Computed values

Q: What does PBEsol on HSE06 geometries give for interstitial H (charge +1; 2.2 Å into the amorphous SiO2 from the interface; nearest its centre are H at 0.0 Å, O at 1.0 Å and O at 2.1 Å) in a stack of monoclinic HfO2(001) film on an amorphous SiO2 substrate (remark: atoms' shifts narrowly missed their lab check; one small model of the interface; includes a wider rearrangement of the stack)?
A: The initial-state O 1s binding-energy shift caused by the defect (one atom 1.0 Å from the defect's centre) is 0.26 eV, the initial-state O 1s binding-energy shift caused by the defect (one atom 2.1 Å from the defect's centre) is 0.48 eV, the initial-state Si 2p binding-energy shift caused by the defect (one atom 2.2 Å from the defect's centre) is 0.20 eV, the initial-state O 1s binding-energy shift caused by the defect (one atom 2.7 Å from the defect's centre) is 0.29 eV, the initial-state Si 2p binding-energy shift caused by the defect (one atom 2.9 Å from the defect's centre) is 0.68 eV and the initial-state O 1s binding-energy shift caused by the defect (one atom 2.9 Å from the defect's centre) is -0.03 eV.